According to r²SCAN+rVV10, the reaction Si-O + H2 → Si-H + H-O of one molecule with one Si-O bond in amorphous-phase SiO$_2$ (single typical site, bond length 1.62 Å, target Si coordination: 4 O, leaving O coordination: 2 Si, bond angle at O: 139°, molecule alongside but not yet reacted) (remark: a learned potential made the glass) has a distance from the attacked Si to the leaving O of 1.62 Å, a distance from the attacked Si to the molecule's attacking H of 3.26 Å, a distance from the molecule's attacking H to the transferred H of 0.74 Å and a distance from the leaving O to the transferred H of 2.69 Å. According to r²SCAN+rVV10, the reaction Si-O + HF → Si-F + H-O of one molecule with one Si-O bond in amorphous-phase Zn$_2$SiO$_4$ (at one 1.6 Å bond picked for a low transition state, with the attacked Si bonded to 4 O, and the leaving O to 1 Si and 1 Zn at an angle of 109° to the bond, with the molecule beside it, before it reacts) (remark: a learned potential made the glass; other bonds change too; the molecule is no longer intact at the start) has a distance from the attacked Si to the leaving O of 1.63 Å, a distance from the attacked Si to the molecule's F of 3.33 Å, a distance from the molecule's F to the transferred H of 1.24 Å and a distance from the leaving O to the transferred H of 1.08 Å. According to r²SCAN+rVV10, the reaction Si-O + NH3 → Si-NH2 + H-O of one molecule with one Si-O bond in porous organosilicate glass (SiCOH) with a CH3:Si ratio of 2:3 (Si$_{27}$C$_{18}$O$_{45}$H$_{54}$ model) (product of the attack on Si with 3 O and 1 C neighbours, at one 1.64 Å bond chosen for a low-lying transition state, the departing O joined to 2 Si at 131° to the bond) (remark: the glass is a bond-switching model) has a distance from the attacked Si to the leaving O of 3.45 Å, a distance from the attacked Si to the molecule's N of 1.74 Å, a distance from the molecule's N to the transferred H of 1.68 Å and a distance from the leaving O to the transferred H of 1.01 Å. At the r²SCAN+rVV10 level, the reaction Si-O + H2O → Si-OH + H-O of one molecule with one Si-O bond in amorphous-phase Al$_2$SiO$_5$ (at one 1.66 Å bond picked as typical, with the attacked Si bonded to 4 O, and the leaving O to 1 Si and 2 Al at angles of 106° and 116° to the bond, at the transition state) (remark: a learned potential made the glass; other bonds change too; the highest of 2 saddles; the attacked bond doesn't fully break; a higher saddle may lie on the way) shows a distance from the attacked Si to the leaving O of 1.65 Å, a distance from the attacked Si to the molecule's O of 2.54 Å, a distance from the molecule's O to the transferred H of 2.15 Å and a distance from the leaving O to the transferred H of 0.99 Å. At the r²SCAN+rVV10 level, the reaction Si-O + HCl → Si-Cl + H-O of one molecule with one Si-O bond in fluorine-doped silicate glass (SiOF) with 7 at% F (Si$_{36}$F$_8$O$_{68}$ supercell) (IS, molecule beside a single 1.62 Å bond chosen for low E$_{TS}$, 4 O around the attacked Si and 2 Si around the leaving O, whose other bond lies at 131° to this one) (remark: the glass is a bond-switching model) shows a distance from the attacked Si to the leaving O of 1.64 Å, a distance from the attacked Si to the molecule's Cl of 3.80 Å, a distance from the molecule's Cl to the transferred H of 1.29 Å and a distance from the leaving O to the transferred H of 1.91 Å. At the r²SCAN+rVV10 level, the reaction Si-O + HF → Si-F + H-O of one molecule with one Si-O bond in borophosphosilicate glass with three B and two P to 14 Si (modelled as Si28B6P4O75) (at one 1.61 Å bond picked for a low product, with the attacked Si bonded to 4 O, and the leaving O to 1 B and 1 Si at an angle of 130° to the bond, with the molecule beside it, before it reacts) (remark: the glass is a bond-switching model) shows a distance from the attacked Si to the leaving O of 1.63 Å, a distance from the attacked Si to the molecule's F of 3.43 Å, a distance from the molecule's F to the transferred H of 0.95 Å and a distance from the leaving O to the transferred H of 1.67 Å. At the r²SCAN+rVV10 level, the reaction Si-O + H2O → Si-OH + H-O of one molecule with one Si-O bond in amorphous-phase HfSiO$_4$ (single typical site, bond length 1.62 Å, target Si coordination: 4 O, leaving O coordination: 2 Si, bond angle at O: 140°, molecule alongside but not yet reacted) (remark: a learned potential made the glass; other bonds change too) shows a distance from the attacked Si to the leaving O of 1.61 Å, a distance from the attacked Si to the molecule's O of 4.65 Å, a distance from the molecule's O to the transferred H of 0.98 Å and a distance from the leaving O to the transferred H of 4.52 Å. According to r²SCAN+rVV10, the reaction Si-O + HCl → Si-Cl + H-O of one molecule with one Si-O bond in SiCO glass without hydrogen (carbon content 9 at.%, represented by Si$_{42}$C$_{10}$O$_{64}$) (in the product state after cleavage of one typical Si–O bond (length 1.63 Å, Si–O–Si angle 134°, Si center bound to 4 O, departing O to 2 Si)) (remark: the glass is a bond-switching model; the attacked bond doesn't fully break) has a distance from the attacked Si to the leaving O of 2.11 Å, a distance from the attacked Si to the molecule's Cl of 2.09 Å, a distance from the molecule's Cl to the transferred H of 2.75 Å and a distance from the leaving O to the transferred H of 0.98 Å. According to r²SCAN+rVV10, the reaction Si-OH + H2O → Si-OH + H2O of one molecule with one Si-OH bond in amorphous SiO2 with one OH group to six Si (modelled as Si36O75H6) (at one 1.62 Å bond picked as typical, with the attacked Si bonded to 4 O, and the leaving O to 1 H and 1 Si at an angle of 118° to the bond, with the molecule beside it, before it reacts) (remark: the glass is a bond-switching model) has a distance from the attacked Si to the leaving O of 1.64 Å, a distance from the attacked Si to the molecule's O of 3.43 Å, a distance from the molecule's O to the transferred H of 0.98 Å and a distance from the leaving O to the transferred H of 1.77 Å. At the r²SCAN+rVV10 level, the reaction Si-O + H2O → Si-OH + H-O of one molecule with one Si-O bond in organosilicate glass (SiCOH) with 25% of the bridging O atoms replaced by CH$_2$ (Si$_{32}$C$_{16}$O$_{48}$H$_{32}$ supercell) (before reaction, with the molecule sitting by one 1.63 Å bond taken as typical, where the attacked silicon bonds to 2 O and 2 C and the departing oxygen bridges 2 Si at 145°) (remark: the glass is a bond-switching model) shows a distance from the attacked Si to the leaving O of 1.63 Å, a distance from the attacked Si to the molecule's O of 4.06 Å, a distance from the molecule's O to the transferred H of 0.97 Å and a distance from the leaving O to the transferred H of 4.73 Å.